* SrPtZnSi2 in I-4m2: r2SCAN wavelength at the reflectance minimum 690 nm, R_min at the reflectivity dip 34 %
* Ba3CaCu in Pm-3m, no. 221: r2SCAN wavelength at the reflectance minimum 440 nm, R_min at the reflectivity dip 35 %
* CaCuBN in P4/nmm, no. 129: r2SCAN wavelength at the reflectance minimum 450 nm, R_min at the reflectivity dip 20 %
* Sc4NiPt2Zn in R-3m: r2SCAN wavelength at the reflectance minimum 430 nm, R_min at the reflectivity dip 27 %
* Ti2IrSe6 in C2/m, no. 12: r2SCAN+rVV10 wavelength at the reflectance minimum 660 nm, R_min at the reflectivity dip 34 %
* CaSc3 in P-6m2, no. 187: r2SCAN wavelength at the reflectance minimum 710 nm, R_min at the reflectivity dip 55 %
* ThPtAs in P3m1, no. 156: r2SCAN wavelength at the reflectance minimum 430 nm, R_min at the reflectivity dip 42 %
* MgGa3Sn in Pmmn, no. 59: r2SCAN wavelength at the reflectance minimum 710 nm, R_min at the reflectivity dip 78 %
* La2Ir4AuGe3 in P-4m2, no. 115: r2SCAN wavelength at the reflectance minimum 560 nm, R_min at the reflectivity dip 47 %
* CuGa2 in I4/mcm, no. 140: r2SCAN wavelength at the reflectance minimum 610 nm, R_min at the reflectivity dip 72 %
* SrIr4SnP2 in P4/mmm, no. 123: r2SCAN wavelength at the reflectance minimum 580 nm, R_min at the reflectivity dip 43 %
* PdPtAl2 in Fm-3m, no. 225: r2SCAN wavelength at the reflectance minimum 490 nm, R_min at the reflectivity dip 22 %